DFT results

| Formula | Space group | Theory | Result |
|---|---|---|---|
| InRbP₂Se₆ | P312, #149 | HSE06 | theoretical E_g 2.16 eV |
| PbLaCa | I4/mmm, #139 | PBEsol | density 6.53 g/cc; Fermi-level density of states 0.38 per eV per atom |
| CsFeO2 | I-42d | r2SCAN | enthalpy of formation -1.79 eV atom⁻¹ |
| GaCuGe₂P₄ | I4̄, #82 | HSE06 | enthalpy of formation -0.25 eV atom⁻¹ |
| Al₄Pt₂Mg | R3̄m, #166 | r2SCAN, from the optical spectrum | plasma frequency ω_p of the free electrons 6.88 eV |
| Cu₂Mg₂Ca | I4/mmm, #139 | phonons alone in PBEsol, at 300 K | electron MFP at 300 K 16.9 nm |
| Sn₂ZrF₈ | C2, #5 | rev-vdW-DF2 | enthalpy of formation -3.03 eV atom⁻¹ |
| Mo₂ThSiC | Cmcm, #63 | r2SCAN | integrated solar absorptance A_sol of an optically flat surface 42 %; plasmonic FOM (−Re ε/Im ε) at 450 nm 0.00; optical reflectivity at a wavelength of 450 nm 50 %; 450 nm reflectivity contrast between light polarizations 10 points |